B2 RbH: calculated and measured properties

Bulk modulus: calculated: r2SCAN meta-GGA 15 GPa; AFQMC 18.89 GPa | lab: 18.4 GPa (8-coordinate, high-pressure phase)